Ba2Cu2Cd2Te5 [P1], at 1 GPa
functional: DFT-HSE06
calculated direct band gap: 1.795 eV
directionally averaged hole effective mass (harmonic mean): 0.370 mₑ